Simulation summary

| Crystal | Space group | Case | Method | Minimum optical phonon frequency ω_min at the Γ point (imaginary modes negative) [1/cm] |
|---|---|---|---|---|
| ordered CdS0.6Se0.2Te0.2 | R3m | - | MACE-MPA-0 (machine-learned potential) | 24.04 |
| ScCo4Zn | F-43m | ε_[111] = +1.5%, uniaxial | PET-OMat-S (machine-learned potential) | 119.0 |
| monoclinic As2Se3 | - | - | rVV10 | 15.15 |
| Rb2KAu3Bi2 | R-3m | under 3 GPa pressure | DFT (r2SCAN) | 30.11 |